DFT results

| Formula | Space group | Case | Method | Remark | Result |
|---|---|---|---|---|---|
| YNiAl₂ | Cmcm | r2SCAN-relaxed structure, a < c < b | DFT (r2SCAN) | - | G/A (ballistic) across (111) 0.484 ×10¹⁵ S/m² |
| gaseous TaCl3 | - | - | r2SCAN-D4//PBE0-D3(BJ) | a ground state's spin is unsure | energy of the triplet relative to the broken-symmetry singlet 2.1 kJ/mol |
| fluorinated wurtzite ZnO(10-10), with 11.9 F per nm² | - | reaction ZnH* + F* + SiH4(g) → ZnH2* + SiH3F(g) at a top Zn atom (originally bonded to 4 F and 1 O), 1.34 nm² cell | r2SCAN+rVV10 | not checked against measurements; a state may be metastable; the surface is metastable, as it has a lower form | reaction energy for uptake of the ligand -0.46 eV |
| the gas-phase dissociative electron attachment e⁻ + TaCl5(NH3) → TaCl5⁻ + NH3 | - | - | PBE0-D3(BJ)//ωB97X-D3(BJ) | not checked against measurements | Eth (thermochemical, 0 K) -1.31 eV |
| reaction Sc(N(CH3)2)* → Sc(CH3NCH2)* + H* on Al/Sc-terminated Al3Sc(111) | - | - | harmonic transition-state theory on RPBE//rev-vdW-DF2 | - | log10 of the rate constant of the forward reaction in s⁻¹ at 200 °C 3.8; log10 of the rate constant of the forward reaction in s⁻¹ at 300 °C 5.4; log10 of the rate constant of the forward reaction in s⁻¹ at 400 °C 6.6; log10 of the reverse rate constant in s⁻¹ at 300 °C, per site at unit coverages 5.7 |
| F on O's site in amorphous In-Zn oxide (In:Zn = 1:2) | - | at an O site originally bonded to Zn at 1.99 Å, In at 2.17 Å, In at 2.19 Å, In at 2.35 Å | HSE06 (relaxed in HSE06) | a learned potential made the glass; not checked against measurements; one site in one model | (-/+) level's depth below the conduction band minimum -1.36 eV |
| the gas-phase dissociative electron attachment e⁻ + CH3CHF2 → CHF2CH2⁻ (as loosely held pieces) + H | - | parent molecule: 1,1-difluoroethane | PBE0-D3(BJ)//ωB97X-D3(BJ) | not checked against measurements | Eth (thermochemical, 0 K) 2.60 eV |
| CH₃OH adsorbed on the Si-terminated (101̄1) surface of hexagonal MoSi₂ | - | - | rev-vdW-DF2 | - | nearest surface Si distance from adsorbate O 2.01 Å; longest C-H bond length in the adsorbate 1.10 Å; d_C–O of the adsorbed species 1.46 Å; d_O–H of the adsorbed species 0.99 Å |
| gaseous Sb(NMe2)⁺ | - | doublet, cation of: (dimethylamido)antimony | ωB97X-D3(BJ) | - | R_Sb–N 1.919 Å |
| wurtzite AlN with Sc on 25% of the cation sites | - | (0001) film at +3% biaxial strain, one quasi-random Al36Sc12N48 cell | r2SCAN+rVV10 | - | Bader charge of Al (average) 2.49 e; Bader charge of Sc (average) 1.90 e; Bader charge of N (average) -2.34 e |
| α-quartz SiO2(0001) with 9.7 geminal silanols per nm² | - | recoil ejection of Si(OH)2 from the surface, kick along the outward normal to the group Si(OH)2 as a whole, which has 2 Si-O bonds to the surface and whose Si lies 1.00 Å below the highest atom, 1.44 nm² cell at 0 K, one trajectory after a recoil of 17.04 eV | r2SCAN molecular dynamics | may be off, as the trajectory didn't conserve energy well | peak restoring force on the Si(OH)₂ group 9.38 eV/Å; Si(OH)₂ displacement along the outward normal at peak force 1.07 Å; polar angle of the SiO(OH)₂ flight direction upon escape from the surface 40 degrees; E_trans,∥(SiO(OH)₂) on clearing the surface 0.24 eV; internal kinetic energy of SiO(OH)₂ at the moment of escape 1.01 eV; total kinetic energy of the slab atoms at the moment the SiO(OH)₂ comes clear 3.74 eV |
| gaseous BMeI | - | name: iodo(methyl)boron | ωB97X-D3(BJ) | - | E_ZPE 1.052 eV; ω_min (harmonic) 65 cm⁻¹; highest harmonic vibrational frequency 3145 cm⁻¹ |
| Ru atom dissolved interstitially in amorphous Si₄O₅N₂ | - | EF at midgap | PBEsol on r2SCAN geometries | not checked against measurements; a learned potential made the glass | most stable charge state 0.00 e |
| tetragonal (P42/nmc) HfO2 with Ca on 3.12% of the cation sites and compensating vacancies on 1.56% of the O sites | - | clamped to the polar phase's (001) plane at 0% biaxial strain, in its own lowest orientation, one quasi-random Hf31CaO63 cell | r2SCAN+rVV10 | this method missed its lab check | ΔE vs. polar Pca21 film 64.5 meV per formula unit |
| gas-phase reaction [Rh(CO)4]2 → 2 Rh(CO)4 | - | - | a collision-limit estimate on CCSD(T)//PBE0-D3(BJ) | not checked against measurements; the dimer is a loose pair | log10 of an upper bound on the high-pressure rate constant in s⁻¹ at 200 °C -0.2; log10 of an upper bound on the high-pressure rate constant in s⁻¹ at 300 °C 3.4; log10 of an upper bound on the high-pressure rate constant in s⁻¹ at 400 °C 5.9 |
| gas-phase reaction Si(OH)(OtBu)3 + H2O → Si(OH)2(OtBu)2 + tBuOH | - | - | r2SCAN-D4//PBE0-D3(BJ) | not checked against measurements; the barrier from the reactants' complex may be much higher | Δ‡H (one step, 298 K, from separated reactants) 97.4 kJ/mol |